crystal; space group; case; functional; lattice constant a [Å]; lattice constant c [Å]; average of the 16 shortest interatomic distances from the doping site [Å]; change in cell volume per atom [%]
Sr2Ir3CuGa4; P-4m2, tetragonal; Ca substituting for Sr (Ca_Sr), Ca doping level: 10%; r2SCAN; 4.288; 10.27; 3.292; -0.500